Crystal; Symmetry; System; Theory; Remark; Result
BSe; Fmm2; sheet, 2 layers; revTPSS; doubtful; mean electron mass 0.30 electron masses
Nb₃Ti₁₃; Amm2; hafnium dopant on a titanium site (site 1 of 7), on 1 of 26 sublattice sites; PBEsol; -; substitution energy 0.18 eV
(100) Pt₃Ti surface; I4/mmm; film thickness 7.8 Å; HISS; -; calculated band gap 0.00 eV
(112̄0) Br₆CaCsSb surface; P312; film thickness 14.7 Å; r2SCAN; -; electron affinity 3.47 eV
K₂RbSb₃Sn; Cm; -; PBEsol; without LO-TO splitting; top optical phonon 169 cm⁻¹
As₃CuGe₂; Cm; selenium dopant on an arsenic site (next to 2 Cu and 2 Ge), on 1 of 15 sublattice sites; r2SCAN+SOC; doubtful: it includes the strain energy of another functional's geometry; substitution energy 0.13 eV
(112̄0) Au₃Ba₂ surface; R3̄m; film thickness 11.9 Å; WC; -; calculated band gap 0.00 eV
(010) CoHfSi₃ surface; Cmmm; film thickness 10.2 Å; PBEsol+DMFT; -; "largest lasting moment of a d shell in the paramagnet 0.130 μB; largest instantaneous moment of a d shell 1.307 μB; mass enhancement of the quasiparticles 1.105"
Al₃BaPt₂Sr; Cm; -; PET-MAD-S 1.6 (machine-learned potential); -; "transverse speed of sound in a polycrystal 2.223 km/s; elastic Debye temperature 258.0 K"
(100) CGeSiSn surface; Pmm2; film thickness 5.4 Å; r2SCAN+SOC; -; density of states within about 0.2 eV of the Fermi level 0.444 states/eV per atom
BaIr2RhGa4; R-3m; Pt substituting for Ir, 1 in 8; r2SCAN; -; density of states within about 0.4 eV of the Fermi level 0.400 states/eV per atom
Al₂GaInP₄; Amm2; titanium dopant on an indium site, on 1 of 4 sublattice sites; LDA; doubtful: it includes the strain energy of another functional's geometry; substitution energy 0.23 eV
As₈Te₃; C2/m; neutral arsenic vacancy (site 3 of 4), 33-atom cell, Te-rich growth conditions; MACE-MPA-0 (machine-learned potential); doubtful: it includes the strain energy of another functional's geometry; defect formation energy -0.33 eV
(010) CCl₂Eu₂N₂ surface; C2/m; film thickness 10.3 Å; HSE12; -; largest spin moment on one atom 6.872 μB
Fe₆Ni₄Pd₃Pt; P1; -; MACE-MPA-0 (machine-learned potential); -; energy of formation -0.04 eV per atom
(110) CuHf₃ surface; P4/mmm; film thickness 11.0 Å; rev-vdW-DF2; -; work function 4.16 eV
H₃Li₃N₂; Pm; neutral hydrogen vacancy (site 1 of 2), 32-atom host supercell; LDA; -; "net spin moment of the cell 1 μB; largest spin moment on one atom 0.630 μB"
Sn₅Te₆; C2/m; -; EV93; -; density of states within about 0.4 eV of the Fermi level 0.496 states/eV per atom
NbNi₄Rh₂W; Cmmm; -; r2SCAN; -; "density of states within about 0.4 eV of the Fermi level 0.895 states/eV per atom; energy of mixing from WRhNi2 and NbRhNi2 in the P4/mmm structure 7.410 meV/atom"
(001) CuHfSi₄Zr surface; Cmcm; film thickness 7.3 Å; r2SCAN; -; work function 4.36 eV
GeSeTe₃Zr; Cmc2₁; -; r2SCAN+D3(BJ); -; mean electron mass 0.44 electron masses
Ba₅Bi₂O₂; P4/mmm; neutral hydrogen at an interstitial site, 36-atom host supercell; HSE06; -; calculated gap between filled and empty levels 0.000 eV
Cl₄CuLi₃; R3m; tellurium dopant on a chlorine site (site 4 of 4), on 1 of 16 sublattice sites; HSE06; doubtful: it includes the strain energy of another functional's geometry; substitution energy 3.63 eV
Fe₂NbTe₃; P2₁/m; nanosheet, 1L; HSE06; -; "density of states within about 0.2 eV of the Fermi level 0.148 states/eV per atom; spin polarisation near the Fermi level -30.60 %; largest spin moment on one atom 3.154 μB"